Calculated properties

Ge(100)-(2×1), with one F on each dimer atom, etch step (*Ge)2GeF2 + H2O(g) → (*Ge)GeF2(OH) + *GeH (H2O breaking the Ge-Ge back bond; once the site has reacted with 1 F2), 1.28 nm² cell; r²SCAN+rVV10; Ge-O distance at the transition state (a bond that the reaction forms): 1.82 Å; Ge-H distance at the transition state (a bond that the reaction forms): 1.72 Å; scissile O–H bond length in the transition structure: 1.33 Å; TS bond distance of the Ge–Ge bond cleaved in the reaction: 3.87 Å; TS imag. freq. (lower limit): 795 cm-1